binary-encounter-Bethe (BEB) theory on G0W0 levels//ωB97X-D3(BJ) gives gaseous Ti(CF3)4 (name: tetrakis(trifluoromethyl)titanium) (remark: not checked against measurements) a total EI cross section (200 eV) of 21.2 Å², a total EI cross section (500 eV) of 14.2 Å² and a total EI cross section (1000 eV) of 9.10 Å².